Computed values

BEEF-vdW on rev-vdW-DF2 geometries gives an ordered monolayer of the amine C18H39N (R-NH2 → RNH2*, R = octadecyl) on unmodified nickel (111) (3.85 × 10¹⁴ molecules/cm², 1 per cell) (remark: not checked against measurements; uncertain by about 0.2 μB) a change in the ferromagnetic slab's spin moment on coating of -0.2 μB per molecule.